Calculated properties

Crystal & Space group & Theory & Real permittivity ε′ at 633 nm & Dielectric loss factor ε″ at 633 nm wavelength \\
\hline
Mn1 Nb2 Ru1 & Fm-3m & DFT (r2SCAN) & -4.7 & 40 \\
N1 S4 Sc5 & I4/mmm & DFT (r2SCAN) & -3.3 & 5.5 \\
Mg2 Ti1 Zn6 & P6/mmm & DFT (r2SCAN) & -9.7 & 26 \\
Hf2 Ir1 N2 & I4/mmm & DFT (r2SCAN) & 5.5 & 5.2 \\
Ag1 Au1 Mg1 Ti1 & F-43m & DFT (r2SCAN) & -0.59 & 14 \\
Ta2NbPt & P42/mmc & DFT (r2SCAN) & 0.94 & 36 \\
Au1 P1 Pd5 & P4/mmm & DFT (r2SCAN) & -4.7 & 18 \\
Mo4 Ta1 W3 & Immm & DFT (r2SCAN) & 0.14 & 28 \\